Computed values

Cu on the Ni site at the (101) twin boundary in MnP-type NiSi, solute swapped for a Ni atom 1.7 Å from the plane of the boundary, one per 1.01 nm² of boundary area; r2SCAN meta-GGA (remark: not checked against measurements); ΔE_seg from a substitutional site in bulk NiSi (negative = attractive): -0.13 eV